DFT results

Cs2PbMnBr6 (P-3m1); MGGAC; magnetization M 0.50 Bohr magnetons per atom